First-principles data

According to hybrid DFT (HSE06), the (11-20) surface plane of Al4PAsSb2 (space group P3m1) (10.3-Å-thick slab) has a specific surface energy of 0.53 J/m2. According to DFT (r2SCAN), the (10-11) surface plane of AlB2-type vanadium diboride (space group P6/mmm) (11.7-Å-thick slab) has a specific surface energy of 2.15 J/m2. According to DFT (PBEsol), the (11-20) surface plane of Ca2BiSb (calcium bismuth antimonide) (space group R3m) (7.3-Å-thick slab) has a specific surface energy of 0.71 J/m2. According to DFT (r2SCAN), the (001) surface plane of intermetallic Pt6Pd5Ga (space group Immm) (17.5-Å-thick slab) has a specific surface energy of 1.86 J/m2. According to DFT (r2SCAN), the (100) surface plane of mercury sulfide (HgS) (space group Pmn2_1) (15.3-Å-thick slab) has a specific surface energy of -0.04 J/m2. At the HISS level, the (10-10) surface plane of intermetallic MgSc3In2 (space group P-3m1) (4.3-Å-thick slab) (remark: doubtful: it includes the strain energy of another functional's geometry) shows a specific surface energy of 1.28 J/m2. At the DFT (LDA) level, the (110) surface plane of HfTaC2 (hafnium tantalum carbide) (space group P4/nmm) (11.3-Å-thick slab) (remark: doubtful: it includes the strain energy of another functional's geometry) shows a specific surface energy of 2.06 J/m2. At the DFT (PBEsol) level, the (010) surface plane of LiSnBr3 (lithium tin bromide) (space group P2_1/m) (6.5-Å-thick slab) shows a specific surface energy of 0.19 J/m2. According to PET-OMat-S (machine-learned potential), the (010) surface of La5NiTe2 (space group Pbam) (6.3 Å film) has a specific surface energy of 0.62 J/m2. According to MACE-MPA-0 (machine-learned potential), the (001) surface plane of Ta2WGe6 (tantalum tungsten germanide) (space group C222) (6.7-Å-thick slab) has a specific surface energy of 1.44 J/m2. According to r2SCAN+D3(BJ), the (110) surface plane of Mg3MoN4 (magnesium molybdenum nitride) (space group C2/m) (11.2-Å-thick slab) has a specific surface energy of 2.22 J/m2. According to DFT (PBEsol), the (100) surface plane of Ce2Fe2O3S2 (space group I4/mmm) (7.8-Å-thick slab) has a specific surface energy of 0.94 J/m2. At the PET-MAD-S 1.6 (machine-learned potential) level, the (100) surface plane of intermetallic CaZnGa3 (space group I4mm) (6.2-Å-thick slab) shows a specific surface energy of 0.90 J/m2. According to hybrid DFT (HSE06), the (001) surface plane of intermetallic Ir5Al6 (space group Immm) (12.7-Å-thick slab) (remark: doubtful: it includes the strain energy of another functional's geometry) has a specific surface energy of 1.98 J/m2. According to SevenNet-l3i5 (machine-learned potential), the (11-20) surface plane of HfTa2MoC3 (hafnium tantalum molybdenum carbide) (space group R3m) (7.8-Å-thick slab) has a specific surface energy of 2.71 J/m2. According to DFT (r2SCAN), the (110) surface plane of intermetallic Nb4Ru5Zn (space group P4/mmm) (4.4-Å-thick slab) has a specific surface energy of 2.09 J/m2. At the HISS level, the (010) surface plane of InGaP2 (indium gallium phosphide) (space group Cm) (4.0-Å-thick slab) (remark: doubtful: it includes the strain energy of another functional's geometry) shows a specific surface energy of 0.64 J/m2. According to DFT (LDA), the (11-20) surface of Mg2YCu2Ge2 (space group R-3m) (10.5 Å film) (remark: doubtful: it includes the strain energy of another functional's geometry) has a specific surface energy of 1.32 J/m2. According to DFT (r2SCAN), the (110) surface plane of post-perovskite calcium iridate (9.0-Å-thick slab) (remark: doubtful: it includes the strain energy of another functional's geometry) has a specific surface energy of 1.80 J/m2. At the MACE-MPA-0 (machine-learned potential) level, the (100) surface of TaMo2Si6 (space group C2/m) (11.8 Å film) shows a specific surface energy of 2.42 J/m2. At the DFT (PBEsol) level, the (110) surface plane of intermetallic TaPd (space group P4/mmm) (3.9-Å-thick slab) shows a specific surface energy of 2.54 J/m2. At the MS-B86bl level, the (101) surface plane of L10 VRh (4.3-Å-thick slab) (remark: doubtful: the cells may differ in a second way, such as a distortion that only some of them made, so their differences needn't come from the stated change) shows a specific surface energy of 2.38 J/m2. At the DFT (PBEsol) level, the (10-11) surface plane of BaCu4P2 (barium copper phosphide) (space group R-3m) (3.4-Å-thick slab) shows a specific surface energy of 1.22 J/m2. According to hybrid DFT (HSE06), the (110) surface plane of intermetallic BaAu2 (space group I4_1/amd) (6.3-Å-thick slab) (remark: doubtful: it includes the strain energy of another functional's geometry) has a specific surface energy of 0.44 J/m2. According to MS1, the (10-10) surface plane of intermetallic Mg4Pd2Ag3 (space group P-3m1) (15.6-Å-thick slab) (remark: doubtful: it includes the strain energy of another functional's geometry) has a specific surface energy of 1.21 J/m2. At the DFT (PBEsol) level, the (11-20) surface plane of intermetallic CoNiCu4 (space group R-3m) (3.8-Å-thick slab) shows a specific surface energy of 1.43 J/m2. At the DFT (r2SCAN) level, the (110) surface plane of intermetallic MgNbPt2 (space group P4/mmm) (10.1-Å-thick slab) shows a specific surface energy of 2.06 J/m2. According to SevenNet-l3i5 (machine-learned potential), the (001) surface plane of intermetallic Pd4Au3In2 (space group C2/m) (8.3-Å-thick slab) has a specific surface energy of 1.05 J/m2. At the DFT (r2SCAN) level, the (110) surface plane of SrFeN2 (strontium iron nitride) (space group P2_1/c) (8.8-Å-thick slab) shows a specific surface energy of 0.94 J/m2. At the DFT (PBEsol) level, the (110) surface plane of intermetallic VAu3 (space group P4/nmm) (11.0-Å-thick slab) shows a specific surface energy of 1.41 J/m2. According to PET-OMat-S (machine-learned potential), the (111) surface plane of intermetallic Y3Al (space group Pm-3m) (8.2-Å-thick slab) has a specific surface energy of 0.94 J/m2. At the DFT (r2SCAN) level, the (110) surface of beta-Co2As2O7 (space group C2/m) (9.9 Å film) shows a specific surface energy of 0.46 J/m2.